Computed values

Compound & Symmetry & Case & Method & Remark & Result & measured \\
\hline
FePS$_4$ & - & two-dimensional structure & DFT-LDA & - & average distance from each atom to its closest neighbor 2.194 Å; vertical distance between the top and bottom atoms 2.603 Å; length of lattice vector a 6.175 Å; unit cell dimension b 11.30 Å; average distance from the Fe site to its 6 nearest neighbors 2.217 Å & - \\
PdPt$_3$Ge$_4$ & #6 & - & RPBE & - & density of states within about 0.2 eV of the Fermi energy 0.259 states/eV per atom & - \\
wurtzite aluminum nitride & - & - & GW (G0W0@PBE) & - & calculated min. direct gap 6.113 eV & band gap = 5.9 eV (hexagonal, 293 K) \\
ZrTiN2 & R-3m & at 10 GPa & PBE+SOC & - & density of states within about 0.2 eV of the Fermi energy 0.381 states/eV per atom & - \\
Co$_2$Sr & #227 & - & r2SCAN meta-GGA & - & lowest zone-centre optic mode frequency (negative when imaginary) 24.65 cm-1 & - \\
PbV$_3$Mn$_4$O$_{12}$ & #148 & - & PBE+U & - & E$_f$ -2.17 eV per atom & - \\
AlInO$_3$ & #155 & - & revPBE+D3(BJ) & - & lowest zone-centre optic mode frequency (negative when imaginary) 141.6 cm-1 & - \\
rutile (titanium dioxide) & - & (001) plane strained biaxially by -0.75% & PET-OMat-S (machine-learned potential) & - & lowest zone-centre optic mode frequency (negative when imaginary) -114.8 cm-1 & - \\
VGe$_3$ & #223 & uniaxially strained by +1.5% along [111] & DFT (PBEsol) & - & length of lattice vector a 5.015 Å; density 7.083 g/cm³; average distance from each atom to its closest neighbor 2.576 Å; shortest Ge–neighbor distance in the first coordination shell 2.507 Å; maximum distance from Ge to its first-shell neighbors 3.104 Å; mean transverse strain ε$_{trans}$ -0.762 % & - \\
CsLi2Sb & Fm-3m & - & MACE-MPA-0 (machine-learned potential) & - & V/N 27.7 A^3/atom & - \\
TiWTaN$_3$ & #8 & uniaxially strained by -0.5% along [010] & DFT (PBE) & - & length of lattice vector a 7.570 Å; unit cell dimension b 2.886 Å; lattice parameter c 5.763 Å; density 12.27 g/cm³; average distance from each atom to its closest neighbor 2.166 Å; shortest Ta–neighbor distance in the first coordination shell 2.174 Å & - \\
MoVTaO$_8$ & #8 & (100) plane strained biaxially by -3% & DFT (PBEsol) & - & V/N 12.7 A^3/atom & - \\
Pb$_8$S$_7$Se & #42 & - & DFT-LDA & - & V/N 24.3 A^3/atom & - \\
Cu2NCl & P42 & - & DFT (PBE) & - & E$_f$ 0.36 eV per atom & - \\
Hf4Mo2BN & P-3m1 & - & MACE-MPA-0 (machine-learned potential) & - & E$_f$ -0.38 eV per atom & - \\
2H-aluminum phosphide & - & - & r2SCAN+D4 & - & hole effective mass (harmonic mean over directions) 0.466 m₀ & - \\
h-boron nitride & #194 & strained +5.4% in shear between [1$\bar{1}$00] and [11$\bar{2}$0] & rev-vdW-DF2 & doubtful & hole effective mass (harmonic mean over directions) 1.097 m₀ & - \\
RuSi$_2$ & #225 & in the unit cell of CoSi$_2$ & DFT (PBE) & - & density of states within about 0.2 eV of the Fermi energy 0.611 states/eV per atom; elastic stiffness constant C$_{11}$ 310.4 GPa; elastic stiffness constant C$_{12}$ 351.0 GPa; elastic stiffness constant C$_{44}$ -42.97 GPa & - \\
SrGa2Se4 & Cccm & - & DFT (PBEsol) & - & V/N 26.1 A^3/atom & - \\
MgFeO2 & R-3m & - & PET-OMat-S (machine-learned potential) & without LO-TO splitting & ω$_{max}$(Γ) 510 cm-1 & - \\
GaAl3Se6 & Cm & - & mBJ & - & calculated min. direct gap 1.752 eV & - \\
HgInO & #67 & - & DFT (PBE) & - & E$_f$ -0.13 eV per atom & - \\
Mo$_2$SSe$_2$Te & #156 & (0001) plane strained biaxially by +0.8% & MACE-MPA-0+D3(BJ) (machine-learned potential) & without LO-TO splitting & ω$_{max}$(Γ) 406 cm-1 & - \\
RhRu$_9$ & #187 & (0001) plane strained biaxially by -2.4% & PET-OMat-S (machine-learned potential) & - & E$_{strained}$ − E$_{unstrained}$ 32.92 meV atom⁻¹; average of the two in-plane principal stresses (tension taken as positive) -17.24 GPa & - \\
AlB$_2$N$_2$P & #156 & - & GW (G0W0@PBE) & - & calculated bandgap energy 1.64 eV & - \\
In$_4$PAs$_3$ & #215 & - & DFT (PBEsol) & without LO-TO splitting & ω$_{max}$(Γ) 293 cm-1 & - \\
Nb$_2$LiNaO$_6$ & #146 & - & HSE06@PBE & - & calculated bandgap energy 5.07 eV & - \\
β-silicon nitride & #176 & -2.4% equibiaxial strain in (10$\bar{1}$0), other strain components zero & HSE06@PBE & - & calculated bandgap energy 6.09 eV & unstrained Si3N4 (amorphous): band gap = 5.0 eV (approximate value) \\
ZrSiC2 & P63mc & -0.75% biaxial strain in the (0001) plane & DFT (PBE) & - & V/N 13.3 A^3/atom & - \\
Co$_8$PtFe$_2$Mn & #25 & - & r2SCAN meta-GGA & doubtful: it includes the strain energy of another functional's geometry & E$_f$ -0.04 eV per atom & - \\
B20 NiSi & P213 & +2% uniaxial strain along [001], other dimensions held & DFT (PBE) & - & density of states within about 0.2 eV of the Fermi energy 0.356 states/eV per atom; E$_{strained}$ − E$_{unstrained}$ 2.863 meV atom⁻¹; σ (uniaxial, tension positive) 4.027 GPa & - \\
Bi$_2$Mn$_3$Zr$_3$ & #155 & without spin polarization & DFT (PBE) & - & length of lattice vector a 7.566 Å; lattice parameter c 8.872 Å; density 9.702 g/cm³; average distance from each atom to its closest neighbor 2.710 Å & - \\